DFT results

* CaGe2P2 (R-3m, no. 166), nanosheet, 2 layers: r²SCAN+rVV10 (remark: doubtful) work function 3.87 eV
* Pd2Au5Ag (Pbam, no. 55), neutral palladium-site vacancy, 32-atom cell, from the pure elements: BEEF-vdW (remark: doubtful: it includes the strain energy of another functional's geometry) defect formation energy 0.64 eV
* Cs2NaInH6 (Fm-3m, no. 225), neutral cesium-site vacancy, 40-atom cell: HSE calculated widest gap near the Fermi level 2.243 eV, calculated gap between filled and empty levels 0.000 eV
* Li3LaAs2 (P-3m1, no. 164), (10-10)-oriented surface, 7.5 Å film: r²SCAN surface energy 1.13 J/m²
* UAgCu4 (F-43m, no. 216), hafnium at the uranium position, 1 in 4: HSE (remark: not the ground state; doubtful: it includes the strain energy of another functional's geometry) substitution energy -2.73 eV
* RuCo2Cu (I-4m2), neutral Cu vacancy, 36-atom cell: r²SCAN density of states within about 0.4 eV of the Fermi level 0.596 states/eV per atom, spin polarisation near the Fermi level -31.74 %, net spin moment of the cell 50.85 μB, largest spin moment on one atom 2.115 μB
* W3RuIr2 (P4/mmm, no. 123): r²SCAN+SOC (remark: doubtful: it includes the strain energy of another functional's geometry) energy of formation -0.15 eV per atom
* Sc3GeN2 (P63/mmc, no. 194): HSE03 density of states within about 0.4 eV of the Fermi level 0.196 states/eV per atom
* Rh2PdSn (I4/mmm, no. 139), neutral palladium-site vacancy, 32-atom cell, from the pure elements: r²SCAN defect formation energy 0.93 eV
* In2Ga2AsSb3 (Pm, no. 6), neutral arsenic self-interstitial, 32-atom cell: r²SCAN+rVV10 net spin moment of the cell 1 μB, largest spin moment on one atom 0.176 μB
* Sr3Sn2O7 (Cmcm, no. 63), tellurium at the tin position, 1 in 4: r²SCAN lattice constant a 20.69 Å, lattice constant b 5.883 Å, lattice constant c 5.780 Å, mean distance from the doped site to its 6 nearest neighbours 2.137 Å, change in volume per atom 3.220 %
* BaMnCO3F2 (P63/m, no. 176), nitrogen at the oxygen position, 1 in 18: r²SCAN+rVV10 substitution energy 3.24 eV
* IrNi3Se8, nanosheet: r²SCAN+SOC work function 5.43 eV
* Y2Pd4ZnSi3 (P-4m2, no. 115): r²SCAN-L density of states within about 0.4 eV of the Fermi level 0.544 states/eV per atom
* Ba2ScFeO6 (Fm-3m, no. 225): GGA-PBEsol (remark: not the ground state) largest spin moment on one atom 2.180 μB
* Pb4Se3Te (Cmmm, no. 65): MGGAC calculated widest gap near the Fermi level 0.717 eV, calculated gap between filled and empty levels 0.717 eV